Compound; Space group; System; Theory; Computed minimum direct band gap [eV]
Al3P2Sb; #119; uniaxial [001] strain of -1%; HSE06 hybrid DFT; 1.843
rock salt CsF; #225; uniaxial [001] strain of -0.8%; HSE06@PBE; 7.679